Computed values

Within rev-vdW-DF2, the band of the O-C stretch of CH3 bonded to O (mixed with the skeletal bend at Si bonded to C and three O; 2 modes per cell) at the reacting site after the step O-H* + Si(nPr)(OMe)3 → O-Si(nPr)(OMe)2* + MeOH on OH-terminated α-cristobalite SiO2(101) with 4.9 single Si-OH groups per nm² (computational cell 1.6 nm² in area) (remark: the product may have lower forms) is found to have an average interatomic distance in the bonds that stretch of 1.440 Å. The band of the symmetric Hf-Cl stretch of Cl bonded to Hf (one mode per cell) at the reacting site after the step Si-H* + HfCl4 → Si-HfCl3* + HCl on hydrogen-terminated silicon (100)-(2×1) with one hydrogen atom at each end of every dimer (computational cell 1.2 nm² in area) was studied in r2SCAN+rVV10 (remark: the product may have lower forms), where its average interatomic distance in the bonds that stretch equals 2.304 Å and its Cartesian interatomic force constant along the bond equals 16.1 eV/Å².